Calculated properties

Formula & Space group & Method & Result \\
\hline
CuAu-ordered Ga2AsP & - & r²SCAN & bulk modulus under hydrostatic loading 79.9 GPa \\
C14H16CdN2O6S & C2/c & r2SCAN+SOC & VB spin splitting 0.00 meV; VB spin-splitting coefficient α 0.00 eV Å; conduction-band spin splitting 0.00 meV; SOC-induced spin-splitting parameter α (conduction band) 0.00 eV Å \\
C4H20Cl4CoN2O4 & P-1, no. 2 & r2SCAN+U+rVV10 & carbon 2p occupation number per atom 2.8; occupied C 2p band center relative to the valence band maximum -5.50 eV; oxygen 2p occupation number per atom 4.9; occupied O 2p band center relative to the valence band maximum -4.68 eV; chlorine 3p occupation number per atom 5.7; occupied Cl 3p band center relative to the valence band maximum -1.43 eV \\
Ca2Pt4Sn3Bi & P-4m2, no. 115 & r²SCAN & bismuth 6s occupation number per atom 1.8; bismuth 6s band centre (filled states only, Fermi level at zero) -11.45 eV; bismuth 6p occupation number per atom 3.4; bismuth 6p band centre (filled states only, Fermi level at zero) -3.85 eV \\
Ba2Cu2FeO6 & R-3m, no. 166 & r2SCAN+U & copper site moment -0.57 μB; iron site moment 3.81 μB; oxygen site moment -0.15 μB \\
FrKAt2 & R-3m & r2SCAN+rVV10 & volume per atom 54.2 Å³ per atom \\
MgCo4O8 & C2, no. 5 & r2SCAN+U & volume per atom 9.9 Å³ per atom \\
BaSr2As4 & Fdd2, no. 43 & HSE06 & calculated bandgap 1.13 eV \\
KBaLaBr6 & P-31c, no. 163 & r2SCAN+rVV10 & average partial charge on potassium by Bader partitioning 0.84 e; average partial charge on barium by Bader partitioning 1.60 e; average partial charge on lanthanum by Bader partitioning 2.03 e; average partial charge on bromine by Bader partitioning -0.75 e \\
K2Ce2PuS6 & C2/m, no. 12 & r2SCAN+rVV10 & magnetic moment per atom 0.55 μB/atom \\
K2PbMnCl6 & C2/m, no. 12 & HSE06 & calculated direct band gap 4.51 eV; calculated energy gap including spin-orbit interaction 3.84 eV \\
Li2Pr2Ge3 & Cmcm, no. 63 & r²SCAN & ΔHf -0.79 eV/atom \\